DFT results

Ca2OPo (space group P4/nmm)
functional: DFT (r2SCAN)
formation energy: -2.4 eV per atom

Ba4Sr2Se3Te3 (space group P-1)
functional: optB88-vdW
remark: doubtful: it includes the strain energy of another functional's geometry
formation energy: -2.0 eV per atom

Ge4MoW (space group C2/m)
functional: WC
remark: doubtful: it includes the strain energy of another functional's geometry
formation energy: -0.1 eV per atom

N2ScY2 (space group Cm)
functional: hybrid DFT (HSE06)
formation energy: -1.5 eV per atom

MgNb2Rh3 (space group P4/mmm)
functional: PET-OMat-S (machine-learned potential)
formation energy: -0.4 eV per atom

Al2S2Se (space group I41md)
functional: DFT (r2SCAN)
formation energy: -1.2 eV per atom

AcKPbSe4Sn (space group I-4m2)
functional: DFT (r2SCAN)
formation energy: -1.3 eV per atom

CuFPSr (space group P4/nmm)
functional: DFT (PBEsol)
formation energy: -1.8 eV per atom

Ga5PAs2Sb2 (space group R3m)
functional: r2SCAN+D4
formation energy: -0.3 eV per atom

C3Mo2Nb3Ti (space group P3m1)
functional: revTPSS
remark: doubtful: it includes the strain energy of another functional's geometry
formation energy: -0.5 eV per atom

Cd2Se5Sn4Te (space group P3m1)
functional: MACE-MPA-0 (machine-learned potential)
formation energy: -0.4 eV per atom

SrAg2SiSe4 (space group I-42m)
functional: DFT (r2SCAN)
formation energy: -0.9 eV per atom